Computed values

r²SCAN+SOC run on rhombohedral Ba₂CaAu (R3m), (11-20)-oriented surface, 8.9 Å film (remark: doubtful: it includes the strain energy of another functional's geometry) finished: surface energy γ = 0.4 J/m²
r2SCAN run on SrCa2LaNi (P4/mmm), neutral Ni vacancy, 30-atom cell finished: average DOS within approximately ±0.4 eV of the Fermi level = 0.919 states/eV per atom
HSE06 run on La3Cu2Sn2 (Immm), (100) surface, 8.8 Å film (remark: doubtful: it includes the strain energy of another functional's geometry) finished: surface energy γ = 1.1 J/m²
HSEsol run on orthorhombic BaLaVO₄ (Cmcm) finished: largest local magnetic moment (spin contribution) = 1.577 μ_B
HSE06 run on orthorhombic NbCoAl (Amm2), neutral cobalt on the aluminum site (next to 4 Al, 2 Co and 6 Nb), 36-atom cell, from the pure elements (remark: doubtful: it includes the strain energy of another functional's geometry) finished: defect formation enthalpy ΔHf = 1.7 eV
r2SCAN run on triclinic Ga₄Al₃As₇ (P1), substitutional tin impurity at the aluminum site (site 2 of 2), 1 in 6 finished: calculated largest energy gap near the Fermi level = 1.180 eV, calculated HOMO-LUMO gap = 0.000 eV
PBEsol+DMFT run on stannite Cu2ZnGeS4 (I-42m), Pd substituting for Zn, 1 in 5 finished: max. long-lived d moment (PM state) = 0.065 μ_B, maximum short-time (τ = 0) d-shell moment = 0.534 μ_B
PBEsol run on tetragonal SrCaTi₂O₆ (I-42m) finished: calculated bandgap energy = 2.2 eV
TM run on monoclinic W₃MoS₈ (Pm), 2D sheet, 1 layer finished: ionization energy = 5.8 eV
HSE06 run on tetragonal NbRh₂Al₃ (P4/mmm), substitutional tin impurity at the aluminum site (8-fold site), 1 in 12 finished: average DOS within approximately ±0.4 eV of the Fermi level = 0.332 states/eV per atom
BLYP run on Cd2SeTe (Pmn21), (100) surface, 8.9 Å film finished: ionization energy = 5.2 eV
HISS run on orthorhombic TaNb₂W₄Mo (Pmmm), neutral molybdenum vacancy defect, 32-atom cell finished: average DOS within approximately ±0.4 eV of the Fermi level = 0.485 states/eV per atom